OH-terminated amorphous InGaZnO$_{4}$ (6.9 OH nm⁻²), surface Ga atom (bonded to 5 O; 4.4 Å below the adsorbate-free surface's top heavy atom) beside reacted H2S (split into SH (on Zn) and H (on O)), adsorbate coverage of 0.86 per nm²; PBEsol ΔSCF on r2SCAN+rVV10 geometries (remark: its lab check passed, but had no case like this; one small patch, and a learned potential made the glass; the surface is metastable, as it has a lower form; its calibration, in a metal, may not carry over; other products may be lower); binding energy E$_{b}$ of the gallium 2p3/2 level with respect to the vacuum level of the surface without adsorbates (calibrated to one measured line): 1121.63 eV